Simulation summary

CsKI2O6 [Pm, #6] by SOGGA => transverse speed of sound in a polycrystal 1.802 km/s, elastic Debye temperature 226.9 K
Ca2NbN3 [C2/c] by PBEsol => transverse speed of sound in a polycrystal 3.628 km/s, elastic Debye temperature 489.2 K
Be2SnSiSb2As2 [P1] by PBEsol => transverse speed of sound in a polycrystal 2.852 km/s, elastic Debye temperature 331.0 K
W2Ru2CuNi3 [Fmmm, #69] by r²SCAN => transverse speed of sound in a polycrystal 2.932 km/s, elastic Debye temperature 419.4 K
LaSeO3F [P21/m, #11] by PBEsol => transverse speed of sound in a polycrystal 1.873 km/s, elastic Debye temperature 233.9 K
Zn2SnGeW2O12 [P-3, #147] by SevenNet-0 (machine-learned potential) => transverse speed of sound in a polycrystal 3.086 km/s, elastic Debye temperature 461.4 K
Co2Pt3Ni [P-3m1] by PBEsol => transverse speed of sound in a polycrystal 2.630 km/s, elastic Debye temperature 372.0 K
AgFeRh4AlGa [I-4m2, #119] by PET-OMat-S (machine-learned potential) => transverse speed of sound in a polycrystal 2.577 km/s, elastic Debye temperature 355.3 K
NiPtLi12 [P2/m] by PET-OMat-S (machine-learned potential) => transverse speed of sound in a polycrystal 1.645 km/s, elastic Debye temperature 219.8 K
Hf3ZrO2 [C2/m] by r²SCAN => transverse speed of sound in a polycrystal 3.129 km/s, elastic Debye temperature 414.9 K
FeNi5W2 [I4/mmm, #139] by r²SCAN => transverse speed of sound in a polycrystal 2.657 km/s, elastic Debye temperature 392.9 K
Ca6Sc2Cu5Au3 [I4mm] by SevenNet-0 (machine-learned potential) => transverse speed of sound in a polycrystal 1.779 km/s, elastic Debye temperature 213.2 K
ordered Pt5In2.5Ga0.5 [P2/m, #10] by PET-OMat-S (machine-learned potential) => transverse speed of sound in a polycrystal 1.715 km/s, elastic Debye temperature 223.8 K
Zr6Co4AgAu [I4/mmm, #139] by LDA => transverse speed of sound in a polycrystal 1.985 km/s, elastic Debye temperature 264.1 K
Zn2GaPN4 [Pmn21, #31] by PBEsol => transverse speed of sound in a polycrystal 4.253 km/s, elastic Debye temperature 642.5 K
TaTi2Fe [Ama2, #40] by MACE-MPA-0 (machine-learned potential) (remark: doubtful: it relaxed to a cell whose proportions differ from the given one's by over 8%) => transverse speed of sound in a polycrystal 1.944 km/s, elastic Debye temperature 263.0 K
Mg3YLu2Ir2Au [Amm2, #38] by PET-MAD-S 1.6 (machine-learned potential) => transverse speed of sound in a polycrystal 1.822 km/s, elastic Debye temperature 223.5 K
Mg2CdHgSeTe3 [Pm, #6] by r²SCAN => transverse speed of sound in a polycrystal 1.630 km/s, elastic Debye temperature 170.5 K
HfZrN [P2/m, #10] by PBEsol => transverse speed of sound in a polycrystal 2.606 km/s, elastic Debye temperature 348.0 K
AlGaSe3 [Cc, #9] by PET-MAD-S 1.6 (machine-learned potential) => transverse speed of sound in a polycrystal 2.141 km/s, elastic Debye temperature 233.1 K
NbV2B6 [R-3m] by SevenNet-l3i5 (machine-learned potential) => transverse speed of sound in a polycrystal 5.144 km/s, elastic Debye temperature 837.4 K
Co2Cu5 [R-3m] by PBEsol => transverse speed of sound in a polycrystal 2.834 km/s, elastic Debye temperature 424.5 K
Ti4Au4Al3In [Imm2, #44] by PBEsol => transverse speed of sound in a polycrystal 2.429 km/s, elastic Debye temperature 318.2 K
LaYLu2O6 [Pmn21, #31] by MACE-MPA-0 (machine-learned potential) => transverse speed of sound in a polycrystal 2.969 km/s, elastic Debye temperature 408.0 K